Formula & Space group & Case & Functional & Remark & Result \\
\hline
B$_2$NP & I$\bar{4}$2d & -1.2% (001) biaxial strain & GGA-PBEsol & - & V/N 8.3 A^3/atom \\
MgV$_4$InN$_2$ & P$\bar{6}$m2 & - & GGA-PBEsol & - & V/N 12.7 A^3/atom \\
NbAl & P63/mmc & - & optB88-vdW & - & V/N 17.5 A^3/atom \\
Ta$_2$Zr$_5$ & I4/mmm & - & r²SCAN & - & electronic DOS in a window of about ±0.2 eV centered on the Fermi energy 1.380 states/eV per atom \\
CN$_2$OS$_2$ & P2$_1$2$_1$2$_1$ & at 1 GPa & r2SCAN+D3(BJ) & without LO-TO splitting & highest Γ-point phonon frequency 2221 cm⁻¹ \\
In2ZrF6 & C2/m & +2% uniaxial strain along [100] & GGA-PBEsol & - & static ε$_r$ 24.7 \\
ordered Hf$_{0.5}$Ti$_{0.5}$Au & P4mm & - & r2SCAN+SOC & - & electronic DOS in a window of about ±0.2 eV centered on the Fermi energy 0.490 states/eV per atom; average Fermi velocity 4.506 10⁵ m/s \\
elpasolite Cs$_2$KCuF$_6$ & - & -0.8% (111) biaxial strain & WC & - & V/N 17.2 A^3/atom \\
Ti3Mo & Cmmm & - & GGA-PBEsol & - & calculated band gap E$_g$ 0.00 eV \\
MoRu$_2$Si & P4/mmm & - & GGA-PBEsol & - & electronic DOS in a window of about ±0.2 eV centered on the Fermi energy 0.597 states/eV per atom; average Fermi velocity 5.196 10⁵ m/s; modulus of rigidity (Hill average) 148.7 GPa; Young's modulus E in the Hill approximation 382.5 GPa; stiffness matrix element C11 532.0 GPa; stiffness matrix element C12 134.1 GPa \\
ZrCu$_2$Ge$_2$ & I4/mmm & - & r²SCAN & - & V/N 15.4 A^3/atom \\
Ba$_4$Cl$_3$FAt$_4$ & I$\bar{4}$2m & - & rev-vdW-DF2 & - & reciprocal of the direction-averaged inverse hole effective mass 0.821 mₑ \\
Mg$_2$NiAu$_3$ & R$\bar{3}$m & - & TM & - & formation enthalpy -0.19 eV atom⁻¹ \\
rock salt TiC & Fm$\bar{3}$m & - & GFN1-xTB (tight binding) & without LO-TO splitting & highest Γ-point phonon frequency 380 cm⁻¹ \\
SrZn$_2$Ga$_3$ & P6/mmm & - & HSE06 & doubtful: it includes the strain energy of another functional's geometry & formation enthalpy -0.24 eV atom⁻¹ \\
AgSbO$_2$ & C2/c & - & r2SCAN+D4 & - & calculated band gap E$_g$ 1.42 eV \\